Calculated properties

Task: estimate the PET-OMat-S (machine-learned potential) result for a neutral palladium antisite on the iridium site (4-fold site) in Y2Ir3PdGa4 in P-4m2, no. 115 (supercell size: 30 atoms, reference: pure elements).
Answer: formation energy -0.26 eV

Q: What does MS-B86bl give for a neutral Sc vacancy in Sc2RhGa8 in P4/mmm (33-atom cell, from the pure elements) (remark: doubtful: it includes the strain energy of another functional's geometry)?
A: The formation energy is 2.48 eV.

Task: estimate the r2SCAN result for a neutral In vacancy (5-fold site) in Cd2In2O5 in R3m (36-atom cell, from the pure elements).
Answer: formation energy 8.61 eV

Q: What does r2SCAN give for a neutral platinum antisite on the silicon site (site 2 of 3) in La2ScPt3Si4 in P-4m2, no. 115 (supercell size: 30 atoms, reference: pure elements)?
A: The formation energy is 1.28 eV.

Q: What does MACE-MPA-0 (machine-learned potential) give for a neutral magnesium vacancy (site 1 of 2) in Mg3Hf2TaN6 in C2/m, no. 12 (supercell size: 36 atoms, reference: pure elements)?
A: The formation energy is 1.49 eV.

Q: What does r2SCAN give for a neutral Cu vacancy in LaPdCuZn in R3m (32-atom cell, from the pure elements)?
A: The formation energy is 0.41 eV.

Q: What does r2SCAN+rVV10 give for a neutral nickel vacancy in Ca2NiC2 in P-3m1, no. 164 (supercell size: 30 atoms, reference: pure elements)?
A: The formation energy is 1.67 eV.

Q: What does LDA give for a neutral silver antisite on the tin site in Ag2SnSiTe4 in Fmm2, no. 42 (supercell size: 32 atoms, reference: pure elements) (remark: doubtful: it includes the strain energy of another functional's geometry)?
A: The formation energy is 0.39 eV.

Q: What does rev-vdW-DF2 give for a neutral indium antisite on the antimony site (site 1 of 2) in InSb4Te7 in P-3m1, no. 164 (supercell size: 36 atoms, reference: pure elements)?
A: The formation energy is -0.42 eV.

Q: What does PET-MAD-S 1.6 (machine-learned potential) give for a neutral gold antisite on the palladium site (site 2 of 2) in Pd3Au in I4/mmm, no. 139 (supercell of 32 atoms, under gold-rich conditions)?
A: The formation energy is -0.15 eV.

Q: What does HSE06 give for a neutral tungsten antisite on the sulfur site (site 1 of 5) in WMo2S5Te in P3m1, no. 156 (supercell size: 63 atoms, reference: pure elements) (remark: doubtful: it includes the strain energy of another functional's geometry)?
A: The formation energy is 6.44 eV.

Q: What does r2SCAN give for a neutral rhodium vacancy in LaRhSi3 in I4mm, no. 107 (supercell size: 25 atoms, reference: pure elements)?
A: The formation energy is 3.71 eV.

Task: estimate the r2SCAN result for a neutral Co vacancy in Cr2CoB2 in P4/mbm (40-atom cell, from the pure elements).
Answer: formation energy 1.94 eV

Task: estimate the TM result for a neutral iridium antisite on the yttrium site in YIrZn4 in F-43m, no. 216 (supercell size: 24 atoms, reference: pure elements) (remark: doubtful: it includes the strain energy of another functional's geometry).
Answer: formation energy 3.69 eV

Task: estimate the MS-B86bl result for neutral oxygen in an interstitial position in Y6As5Bi in C2/m, no. 12 (supercell size: 36 atoms, reference: pure elements) (remark: doubtful: it includes the strain energy of another functional's geometry).
Answer: formation energy -1.52 eV

Q: What does N12 give for a neutral gallium antisite on the tin site (site 2 of 2) in Pd9GaSn2 in I4mm, no. 107 (supercell size: 24 atoms, reference: pure elements) (remark: doubtful: it includes the strain energy of another functional's geometry)?
A: The formation energy is 0.12 eV.